crystal  space group  case  functional  D(E) averaged from about 0.4 eV below to about 0.4 eV above E$_F$ [states/eV per atom]
RuN$_2$  Pnnm, no. 58  H$_\text{N}$ defect, 1 of 16 replaced  HSE06  0.266
Ta$_2$Sn$_3$Se$_{10}$  P$\bar{1}$, no. 2  -  LDA  0.283